r²SCAN+rVV10 on rescaled rev-vdW-DF2 geometries run on subsurface oxygen occupying an interstitial position in Cu(100), energetically most favourable site up to 2.15 Å into the slab, at 1.7 O atoms per square nanometre (remark: the same calculation in rev-vdW-DF2 missed its lab check on pure metals) finished: absorption energy (O taken from gaseous H2O minus H2, negative if exothermic) = 2.69 eV, energy relative to O on the surface = 2.61 eV
r²SCAN+rVV10 on rescaled rev-vdW-DF2 geometries run on subsurface oxygen occupying an interstitial position in Ir(111), energetically most favourable site up to 2.15 Å into the slab, at 1.7 O atoms per square nanometre (remark: the same calculation in rev-vdW-DF2 missed its lab check on pure metals) finished: absorption energy (O taken from gaseous H2O minus H2, negative if exothermic) = 3.43 eV, energy relative to O on the surface = 2.96 eV
r²SCAN+rVV10 on rescaled rev-vdW-DF2 geometries run on subsurface interstitial O under the Ru(0001) surface, 1.7 O atoms/nm², most stable site 2.15 to 4.3 Å deep (remark: the same calculation in rev-vdW-DF2 missed its lab check on pure metals) finished: absorption energy (O taken from gaseous H2O minus H2, negative if exothermic) = 3.65 eV, energy relative to O on the surface = 4.33 eV
rev-vdW-DF2 run on subsurface carbon occupying an interstitial position in Rh(111), energetically most favourable site up to 2.15 Å into the slab, at 1.8 C atoms per square nanometre (remark: this method missed its lab check on pure metals) finished: absorption energy (C taken from gaseous CH4 minus 2 H2, negative if exothermic) = 1.63 eV, energy relative to C on the surface = 0.25 eV